Calculated properties

Within r²SCAN+rVV10 and r²SCAN, BaGa2GeSe6 (P1) is found to have a strongest infrared line of 252 cm-1, a strongest infrared line's intensity of 342 km/mol, a total infrared intensity of 1867 km/mol and a highest polar longitudinal frequency of 302 cm-1. Co2ScSnO6 (R3) was studied in r²SCAN+U and HSE06, where its strongest infrared line equals 492 cm-1, its strongest infrared line's intensity equals 2572 km/mol, its total infrared intensity equals 7534 km/mol and its highest polar longitudinal frequency equals 702 cm-1.